Computed values

LuIr [P63/mmc], -1.2% uniaxial strain along [0001] by r2SCAN => density of states within about 0.2 eV of the Fermi energy 0.942 states/eV per atom, ⟨v_F⟩ 3.702 10⁵ m/s, E_strained − E_unstrained 0.699 meV/atom, uniaxial tensile stress (negative in compression) -1.001 GPa
tetragonal Pd2NiAl3 intermetallic [P4/mmm, #123] by HSE06 => density of states within about 0.2 eV of the Fermi energy 0.275 states/eV per atom
orthorhombic barium copper oxide Ba3Cu2O5 [Immm, #71] by PBEsol => density of states within about 0.2 eV of the Fermi energy 0.212 states/eV per atom, Voigt–Reuss–Hill shear modulus 46.76 GPa, VRH Young's modulus 121.3 GPa, Poisson's ratio (Voigt–Reuss–Hill average) 0.297, isotropic aggregate V_P 4.989 km s⁻¹, transverse acoustic velocity v_T in polycrystalline form 2.681 km s⁻¹
cubic MgPt6Pd intermetallic [Fm-3m, #225] by SG4 (remark: doubtful) => density of states within about 0.2 eV of the Fermi energy 0.993 states/eV per atom
Zr2VCN2 [Cm] by BLYP => density of states within about 0.2 eV of the Fermi energy 0.755 states/eV per atom
cubic AuIn2 intermetallic [Fm-3m, #225], biaxially strained by +1% in the (110) plane by r²SCAN-L => density of states within about 0.2 eV of the Fermi energy 0.356 states/eV per atom, ⟨v_F⟩ 11.54 10⁵ m/s, E_strained − E_unstrained -1.036 meV/atom, average in-plane stress (tensile positive) 0.726 GPa
hexagonal Ti2In intermetallic [P6_3/mmc, #194] by AM05 => density of states within about 0.2 eV of the Fermi energy 1.343 states/eV per atom
rhombohedral In4 N1 P3 [R3m, #160] by optB88-vdW => density of states within about 0.2 eV of the Fermi energy 0.071 states/eV per atom
Cu3Au-type NbIr3 by AM05 => density of states within about 0.2 eV of the Fermi energy 0.400 states/eV per atom, ⟨v_F⟩ 6.023 10⁵ m/s
tetragonal Ru4CuAl5 intermetallic [P4/mmm, #123] by TPSS => density of states within about 0.2 eV of the Fermi energy 0.577 states/eV per atom
orthorhombic nickel boride NiB [Pnma, #62] by HSE06 => density of states within about 0.2 eV of the Fermi energy 0.254 states/eV per atom
hexagonal holmium cobalt boride HoCo3B2 [P6/mmm, #191] by PBEsol+SOC (remark: doubtful: the cells may be in different spin or electronic states, so their differences needn't come from the stated change) => density of states within about 0.2 eV of the Fermi energy 1.208 states/eV per atom, highest atom-resolved orbital moment m_L in absolute value 4.116 μ_B